First-principles data

MACE-MPA-0 (machine-learned potential) run on cobalt nickel silicide (Co2Ni3Si10) (Immm, No. 71), -1.2% (001) biaxial strain finished: energy relative to the unstrained cell = 3.649 meV/atom, mean in-plane stress, positive in tension = -3.763 GPa
PET-OMAD-S (machine-learned potential) run on nickel oxide (Ni3O4) (Cmmm, No. 65), -1.5% (001) biaxial strain finished: energy relative to the unstrained cell = 3.133 meV/atom, mean in-plane stress, positive in tension = -3.653 GPa